First-principles data

When V(Zr)^0 in MgZr2Pt2 (P4/mbm) (30-atom supercell, elemental reference states) is calculated with r²SCAN+SOC (remark: doubtful: it includes the strain energy of another functional's geometry), the ΔEf is 3.74 eV.
We ran r²SCAN on V(Ti)^0 (next to 4 Nb, 4 Pt and 6 Ti) in Ti4Nb3Pt2 (P-3m1) (36-atom supercell, elemental reference states) and found that its ΔEf is 3.05 eV.
We ran r²SCAN on V(Nb)^0 (site 4 of 5) in Nb11Mo (C2/m) (supercell of 36 atoms, under molybdenum-rich conditions) and found that its ΔEf is 3.18 eV.
We ran r²SCAN on Al(Ga)^0 in GaAlB2P4 (Pm) (64-atom supercell, elemental reference states) and found that its ΔEf is -0.28 eV.
When V(H)^0 in lithium hydroselenide (Cc) (72-atom supercell, elemental reference states) is calculated with HSE, the ΔEf is 1.15 eV.
We ran MACE-MPA-0 (machine-learned potential) on Mo(Ta)^0 (next to 1 Mo, 2 Ta and 5 W) in Ta2W4Mo (Cm) (28-atom supercell, elemental reference states) and found that its ΔEf is 0.07 eV.
We ran r²SCAN on Sc(Y)^0 (site 2 of 2) in YScInN3 (C2) (48-atom supercell, elemental reference states) and found that its ΔEf is -0.33 eV.
When V(Sn)^0 in RbSnBi (P6_3mc) (24-atom supercell, elemental reference states) is calculated with LDA (remark: doubtful: it includes the strain energy of another functional's geometry), the ΔEf is 1.52 eV.